[r2SCAN shifted to the HSE06 gap] BiF3 (Pnma): refractive index at 589 nm for light polarized along a = 1.88, RI at 589 nm (along b) = 1.87, refractive index n in the crystallographic c direction at λ = 589 nm = 1.83 [measured: BiF3 (cubic, Fm-3m): refractive index 1.74 (at 589 nm)]
[r2SCAN shifted to the HSE06 gap] LuOsH5 (#63): refractive index at 589 nm for light polarized along a = 2.77, RI at 589 nm (along b) = 2.79, refractive index n in the crystallographic c direction at λ = 589 nm = 3.25
[r2SCAN+rVV10 shifted to the HSE06 gap] TlHg2PuBr8 (P-1): n (λ = 589 nm, E at 21° to b) = 1.91, refractive index nearly perpendicular to (100) at a wavelength of 589 nm = 1.98, n at 589 nm along the indicatrix axis 6° from the crystallographic c axis = 2.12
[r2SCAN+rVV10 shifted to the HSE06 gap] CaY2Po4 (#10): n at 589 nm along the indicatrix axis 29° from the crystallographic c axis = 3.34, RI at 589 nm (along b) = 3.71, principal refractive index at 589 nm (11° from a) = 3.96